Calculated properties

Within r2SCAN meta-GGA, an O atom (bonded to 2 Ga and 1 Zn; 1.53 Å from the defect) at interstitial H (charge +1; as a hydroxyl; nearest metals Zn at 2.3 Å, Ga at 2.3 Å, Zn at 2.4 Å, Ga at 2.6 Å and Ga at 2.6 Å) in amorphous Ga-Zn oxide (Ga:Zn = 1:1) (remark: not checked against measurements; a learned potential made the glass; without the cell's charged background, about 0.2 eV higher per unit of positive charge; with the core hole its sign may differ) is found to have an initial-state chemical shift of the O 1s binding energy from its mean in the defect-free film of -0.04 eV and an O 1s BE shift (initial state only, same atom, defective minus pristine) of 0.42 eV.

Within r2SCAN meta-GGA, an O atom (bonded to 1 In, 2 Ga and 1 Zn; to 1 In, 1 Ga and 1 Zn without the defect; 2.48 Å from the defect) at an O vacancy holding one H (charge -1; as H on metal; the missing O was bonded to 2 Ga and 1 Zn; nearest metals Ga at 1.5 Å, Ga at 1.6 Å, Zn at 2.0 Å, Ga at 3.5 Å and Zn at 3.5 Å) in amorphous oxide with a metal composition of In:Ga:Zn = 1:3:2 (remark: not checked against measurements; a learned potential made the glass; metals trap two of the electrons, and in HSE06 such forms are almost never as stable as charge +1; without the cell's charged background, about 0.2 eV higher per unit of positive charge; with the core hole its sign may differ) is found to have an initial-state chemical shift of the O 1s binding energy from its mean in the defect-free film of -0.10 eV and an O 1s BE shift (initial state only, same atom, defective minus pristine) of -0.20 eV.

An O atom (bonded to 1 In, 1 Ga and 1 Zn; 2.67 Å from the defect) at interstitial H (charge -1; as a hydroxyl; nearest metals Ga at 2.4 Å, In at 2.5 Å, Ga at 2.7 Å, Zn at 2.7 Å and In at 2.7 Å) in amorphous oxide with a metal composition of In:Ga:Zn = 2:1:1 was studied in r2SCAN meta-GGA (remark: not checked against measurements; a learned potential made the glass; metals trap two of the electrons, and in HSE06 such forms are almost never as stable as charge +1; includes a lasting rearrangement of the glass; without the cell's charged background, about 0.2 eV higher per unit of positive charge; with the core hole its sign may differ), where its initial-state chemical shift of the O 1s binding energy from its mean in the defect-free film equals -0.11 eV and its O 1s BE shift (initial state only, same atom, defective minus pristine) equals -0.03 eV.

Within r2SCAN meta-GGA, an O atom (bonded to 2 In and 2 Zn; 2.83 Å from the defect) at interstitial H (charge +1; as a hydroxyl; nearest metals In at 2.6 Å, In at 2.7 Å, In at 2.8 Å, Zn at 3.0 Å and In at 3.1 Å) in amorphous indium zinc oxide with an atomic In:Zn ratio of 1:1 (remark: not checked against measurements; a learned potential made the glass; without the cell's charged background, about 0.2 eV higher per unit of positive charge; with the core hole its sign may differ) is found to have an initial-state chemical shift of the O 1s binding energy from its mean in the defect-free film of 0.25 eV and an O 1s BE shift (initial state only, same atom, defective minus pristine) of -0.01 eV.